DFT results

Crystal  Space group  Theory  Remark  Mixing energy relative to LaYAl2 and LaYGa2 in the Fm-3m structure [meV/atom]
tetragonal GaAlYLa  I-4m2, No. 119  revTPSS  doubtful: it includes the strain energy of another functional's geometry  10.66